| crystal | symmetry | functional | mean atomic volume [Å3/atom] |
|---|---|---|---|
| Ga5AlP5As | P3m1 | DFT (PBEsol) | 20.6 |
| Rb6O2ClBr | Cmmm | WC | 31.3 |